Calculated properties

formula & symmetry & case & method & remark & result \\
\hline
Nb$_2$NiSi$_2$ & Immm, no. 71 & vanadium on the Nb site, doped with 7.14% vanadium & TM & - & DOS near E$_F$ (about ±0.4 eV) 0.365 states/eV per atom \\
V$_5$Mo$_4$Rh(1 1 0) surface & P4/mmm, no. 123 & 8.6 Å thin film & DFT (r2SCAN) & - & γ$_{surf}$ 2.76 J/m^2 \\
Pt$_2$NiCu$_3$ & I4$_1$/amd, no. 141 & - & DFT-PBEsol & - & DOS near E$_F$ (about ±0.4 eV) 0.944 states/eV per atom; isotropic shear modulus μ (Hill approximation) 65.99 GPa; polycrystalline Young's modulus (Hill) 179.8 GPa; elastic stiffness constant C$_{11}$ 265.4 GPa; elastic stiffness constant C$_{12}$ 195.6 GPa; elastic stiffness constant C$_{13}$ 190.7 GPa \\
AuCu3-type USn$_3$(1 1 1) surface & - & 5.2 Å thin film & hybrid DFT (HSE06) & not the ground state; doubtful & DOS near E$_F$ (about ±0.2 eV) 0.416 states/eV per atom; maximum spin magnetic moment on a single atom 2.641 μB \\
Fr$_2$NiO$_2$ & I4/mmm, no. 139 & N$_{O}$ defect, substitution level 1/10 & DFT-PBEsol & - & total spin magnetic moment of the cell 9 μB; maximum spin magnetic moment on a single atom 1.195 μB \\
La$_2$Pd$_5$Pt$_3$Al$_6$ & Pm, no. 6 & - & DFT-PBEsol & doubtful: two programs disagree under PBEsol & optical constant n at 193 nm 1.645 \\
FeCo$_3$Ni$_2$ & C2/m, no. 12 & - & PET-OMat-S (machine-learned potential) & - & softest optical mode frequency at q = 0 (negative if unstable) 117.1 1/cm \\
Mo$_3$Al$_8$ & C2/m, no. 12 & Ag$_{Al}$ defect (site 4 of 4), substitution level 1/24 & DFT-PBEsol & - & DOS near E$_F$ (about ±0.4 eV) 0.343 states/eV per atom \\
Ca$_2$MnWN$_4$ & Pmn2$_1$, no. 31 & Ca$_{Mn}$ (q = 0) defect, simulation box of 32 atoms & r2SCAN+rVV10 & - & total spin magnetic moment of the cell 5 μB; maximum spin magnetic moment on a single atom 4.054 μB \\
Mo$_6$IrCu & Pm$\bar{3}$, no. 200 & Li$_{Cu}$ defect, substitution level 1/4 & GAM & - & ΔE$_{sub}$ 1.14 eV \\
RhF$_3$ & Fd$\bar{3}$m, no. 227 & V$_{Rh}$ (q = 0) defect, simulation box of 32 atoms & DFT (r2SCAN) & - & total spin magnetic moment of the cell 3 μB; maximum spin magnetic moment on a single atom 0.595 μB \\
Hf$_3$ZrIr$_4$Ni$_4$ & Cm, no. 8 & - & PET-OMat-S (machine-learned potential) & - & average volume per atom 15.9 Å³/atom \\
AgCu2Al & P4mm & (110) surface, 6.5 Å film & hybrid DFT (HSE06) & - & calculated band-gap energy 0.00 eV \\
YSiGeTaO$_8$ & I$\bar{4}$m2, no. 119 & - & DFT (r2SCAN) & doubtful: it includes the strain energy of another functional's geometry & ΔH$_f$ -2.87 eV/atom \\
ScSbS3 & P21/m & - & r2SCAN+D3(BJ) & - & average volume per atom 23.1 Å³/atom \\
BaCa$_2$P$_2$(10$\bar{1}$1) surface & P$\bar{3}$m1, no. 164 & 3.6 Å thin film & hybrid DFT (HSE06) & - & calculated band-gap energy 1.85 eV \\